Simulation summary

Compound; Symmetry; Method; Size of the Ga NMR quadrupolar coupling CQ [MHz]; max. NQR freq. (Ga) [MHz]
Sr₂Au₃GaSn₄; P-4m2; DFT-r2SCAN; 25.3; 12.7